Simulation summary

a slab model of the orthorhombic Pca21 ZrO$_{2}$ (110) surface (free-standing, 8 cation layers) (polar axis c, at -1.5% biaxial strain, bare) was studied in r2SCAN+rVV10 (remark: not checked against measurements), where its distance between cation planes 1 and 2, counting inward from the surface (average of top and bottom faces) equals 1.374 angstrom, its distance between cation planes 2 and 3, counting inward from the surface (average of top and bottom faces) equals 2.207 angstrom, its distance between cation planes 3 and 4, counting inward from the surface (average of top and bottom faces) equals 1.553 angstrom and its distance between cation planes 4 and 5, counting inward from the surface (average of top and bottom faces) equals 2.117 angstrom.
a slab model of the orthorhombic Pca21 Hf$_{0.5}$Zr$_{0.5}$O$_{2}$ (101) surface (free-standing, 8 cation layers) (polar axis c, Hf and Zr in alternate planes, with 2 H2O taken up on each face per 37 Å² cell) was studied in r2SCAN+rVV10 (remark: not checked against measurements; it may have no barrier to the lower form; only metastable), where its cation-plane spacing d(1–2), numbered inwards from the face at the positive end of the polarisation equals 1.548 angstrom, its cation-plane spacing d(2–3), numbered inwards from the face at the positive end of the polarisation equals 1.910 angstrom, its cation-plane spacing d(3–4), numbered inwards from the face at the positive end of the polarisation equals 1.802 angstrom, its cation-plane spacing d(4–5), numbered inwards from the face at the positive end of the polarisation equals 1.848 angstrom, its cation-plane spacing d(5–6), numbered inwards from the face at the positive end of the polarisation equals 1.834 angstrom and its cation-plane spacing d(6–7), numbered inwards from the face at the positive end of the polarisation equals 1.846 angstrom.
a slab model of the orthorhombic Pca21 HfO$_{2}$ (001) surface (free-standing, 8 cation layers) (polar axis c, with 1 × (OH⁻ added on the positive face and H⁺ added on the negative face) per 26 Å² cell) was studied in r2SCAN+rVV10 (remark: not checked against measurements), where its cation-plane spacing d(1–2), numbered inwards from the face at the positive end of the polarisation equals 2.418 angstrom, its cation-plane spacing d(2–3), numbered inwards from the face at the positive end of the polarisation equals 2.502 angstrom, its cation-plane spacing d(3–4), numbered inwards from the face at the positive end of the polarisation equals 2.505 angstrom, its cation-plane spacing d(4–5), numbered inwards from the face at the positive end of the polarisation equals 2.513 angstrom, its cation-plane spacing d(5–6), numbered inwards from the face at the positive end of the polarisation equals 2.512 angstrom and its cation-plane spacing d(6–7), numbered inwards from the face at the positive end of the polarisation equals 2.529 angstrom.